* monoclinic scandium zinc selenide (Sc6ZnSe5) in C2/m, no. 12: PET-OMat-S (machine-learned potential) (remark: without LO-TO splitting) highest Γ-point phonon frequency 226 1/cm
* rhombohedral Au-Cu-Sn compound AuCuSn2 in R-3, no. 148: PET-MAD-S 1.6 (machine-learned potential) (remark: without LO-TO splitting) highest Γ-point phonon frequency 209 1/cm
* trigonal Ti-Ni-Al compound TiNiAl2 in P3m1, no. 156: EAM (force field) (remark: without LO-TO splitting) highest Γ-point phonon frequency 293 1/cm
* TaCo4Al3 in I4/mmm: EAM (force field) (remark: without LO-TO splitting) highest Γ-point phonon frequency 296 1/cm
* cubic Sc-Pt-Ag-In compound ScPtAgIn in F-43m, no. 216: PBEsol (remark: without LO-TO splitting) highest Γ-point phonon frequency 212 1/cm
* tetragonal La-Rh-Ag-Ga compound LaRhAgGa2 in P4/nmm, no. 129: PET-OMAD-S (machine-learned potential) (remark: without LO-TO splitting) highest Γ-point phonon frequency 237 1/cm
* cubic Hf-Zr-Mo-Ir compound HfZrMoIr in F-43m, no. 216: MACE-MPA-0 (machine-learned potential) (remark: without LO-TO splitting) highest Γ-point phonon frequency 190 1/cm
* TiNb5 in Cmmm: PBEsol (remark: without LO-TO splitting) highest Γ-point phonon frequency 222 1/cm